Calculated properties

Calculations on a sheet of TaSn3S4Se4 (Pm) (2 layers) with HISS (remark: doubtful) yield an E_vac − E_F of 5.53 eV.